{"formula": "α-cristobalite SiO2(101) with 4.9 single silanols per nm²", "case": "band of the O-H stretch of hydrogen-bonded OH bonded to Si (one mode per cell) at the reacting site after the step O-HfCl(OH)2* + H2O → O-Hf(OH)3* + HCl (earlier: HfCl4 binds at O-H and loses Cl as HCl, then H2O replaces the grafted group's Cl with OH, releasing HCl (twice)), 1.6 nm² cell", "xc": "r2SCAN+rVV10", "remark": "such values missed their lab check in r2SCAN+rVV10; the product may have lower forms", "harmonic normal-mode frequency [cm^-1]": 3333, "harmonic frequency with H replaced by D [cm^-1]": 2433}
{"formula": "cubic Y2O3", "sg": "Ia-3", "case": "Si on Y's site next to a vacancy of O, charge +2, C1 symmetry, local vibrational mode: the highest of 4", "xc": "RPBE at r2SCAN's lattice", "remark": "its lab check passed, but had no case like this", "mode frequency (harmonic) [cm^-1]": 767}
{"formula": "adsorbate-free Ru(0001)", "case": "band of the antisymmetric deformation of CH3 bonded to N (mixed with the umbrella of CH3 bonded to N; the higher in wavenumber of 2 such; 15 modes per cell) at the reacting site after the step Ti(NMe2)4 → Ti(NMe2)3* + NMe2*, cell covering 1.0 square nanometres", "xc": "PBEsol", "remark": "such values missed their lab check in r2SCAN+rVV10; the product may have lower forms", "intensity-weighted band center in the harmonic approximation [cm^-1]": 1407}
{"formula": "adsorbate-free Si(100) with tilted dimers in a p(2×2) arrangement", "case": "band of the symmetric C-H stretch of CH3 bonded to N (5 modes per cell) at the reacting site after the step HfCp(NMe2)3 → Hf(C5H5)(NMe2)2* + NMe2*, cell covering 1.2 square nanometres", "xc": "rev-vdW-DF2", "remark": "the product may have lower forms", "intensity-weighted band center in the harmonic approximation [cm^-1]": 2868}
{"formula": "(0001)-oriented β-Si3N4 with 6.0 NH2 and 6.0 NH surface species per nm²", "case": "band of the rock of NH2 bonded to Si (the 3rd highest in wavenumber of 3 such; one mode per cell) at the reacting site after the step N-H* + Hf(NEtMe)4 → N-Hf(NEtMe)3* + HNEtMe, cell covering 1.5 square nanometres", "xc": "r2SCAN+rVV10", "remark": "such values missed their lab check in r2SCAN+rVV10; the product may have lower forms", "harmonic normal-mode frequency [cm^-1]": 829, "harmonic frequency with H replaced by D [cm^-1]": 676}
{"formula": "TeZn", "case": "pair made of an Al-for-Zn substitution and the H interstitial, charge 0, C3v symmetry, local vibrational mode: the highest of 3, mainly a stretch of Al-H", "xc": "PBEsol at r2SCAN's lattice", "ω_harm (64-site cell, 1 k-point) [cm^-1]": 1659}
{"formula": "AlN(10-10), with one NH2 on each top Al and one H on each top N", "case": "band of the symmetric N-H stretch of weakly hydrogen-bonded NH2 bonded to Al (2 modes per cell) at the reacting site after the step N-H* + N-Hf(NH2)3* → (N)2Hf(NH2)2* + NH3 (earlier: HfCl4 binds at N-H and loses Cl as HCl, then NH3 replaces the grafted group's Cl with NH2, releasing HCl (three times)), 0.9 nm² cell", "xc": "rev-vdW-DF2", "remark": "the product may have lower forms", "intensity-weighted band center in the harmonic approximation [cm^-1]": 3383}
{"formula": "hafnon (HfO4Si)", "case": "pair made of a B-for-Si substitution and a Si-on-Hf antisite, charge -1, Cs symmetry, local vibrational mode: the 3rd highest of 3, in a phonon gap", "xc": "r2SCAN", "remark": "its lab check passed, but had no case like this", "mode frequency (harmonic) [cm^-1]": 796, "ω_harm (96-site cell, 1 k-point) [cm^-1]": 794, "harmonic wavenumber ν̃ after ¹¹B → ¹⁰B isotope substitution of the defect boron atom [cm^-1]": 807}